Simulation summary

## Pt2ZnSi2 [C2/m, monoclinic]
r²SCAN results
permittivity at 633 nm (ε1): 12
permittivity at 633 nm (ε2): 20

## Sr2GaSnN [P21/m]
r2SCAN+rVV10 results
shear modulus: 33.1 GPa
Young's modulus: 81.0 GPa
Poisson ratio: 0.22
density: 4.96 g/cm³
hydrostatic bulk modulus: 47.6 GPa
universal anisotropy index: 0.29

## Ag2AuSnS4 [I-42m, tetragonal]
r²SCAN results
quadrupole coupling size (S): 16.8 MHz
highest NQR line (S): 8.88 MHz

## NbMoO4 [Cmmm]
r2SCAN+U results
largest spin moment within a sphere: 1.70 μB

## NaPb2BiBr8 [P2/m]
r2SCAN+rVV10 results
electron density of states mass: 3.7 m_e
effective density of conduction states at 300 K: 1.8e+20 per cm³
distance to the next conduction band: 0.00 eV
hole mass: 0.99 m_e
hole density of states mass: 1.1 m_e
effective density of valence states at 300 K: 2.8e+19 per cm³

## Ti2Fe4GaAl [P4/mmm]
r²SCAN results
density: 6.98 g/cm³

## Na3AuO2 [Ibam]
r2SCAN+SOC results
valence spin splitting: 0.00 meV
valence spin splitting coefficient α: 0.00 eV Å
conduction spin splitting: 0.00 meV
conduction spin splitting coefficient α: 0.00 eV Å

## ThSe2Cl2 [C2/m, monoclinic]
r2SCAN+rVV10 results
volume: 29.4 Å³ per atom

## NaLiSr2Br6 [R3]
r2SCAN+rVV10 results
volume: 31.0 Å³ per atom

## Rb3ICl2 [P-3m1, trigonal]
r2SCAN+rVV10 results
energy above hull: 15 meV/atom
cohesive energy: 3.17 eV/atom
density: 3.21 g/cm³
formation energy with spin-orbit coupling: -2.072 eV/atom

## La2FeC2 [Pnma, orthorhombic]
HSE results
computed band gap: 0.00 eV

## CuPtS4 [C2/c, monoclinic]
r2SCAN+rVV10 results
states at Fermi level with spin-orbit coupling: 0.22 per eV per atom
cohesive energy with spin-orbit coupling: 3.83 eV/atom